Simulation summary

We ran PBEsol ΔSCF on r²SCAN+rVV10 geometries on a C atom (in C2H6N; bonded to 3 H and N; one of 2 alike) of reacted SiH(NMe2)3 (split into C4H13N2Si (on Hf and O) and C2H6N (on Hf)) on pristine (001) facet of m-HfO2 (adsorbed at an areal density of 0.95/nm²) (remark: its lab check passed, but had no case like this; the surface is metastable, as it has a lower form; other products may be lower) and found that its core-level C 1s binding energy (from the vacuum level of the adsorbate-free surface, calibrated to one measured line) is 290.61 eV.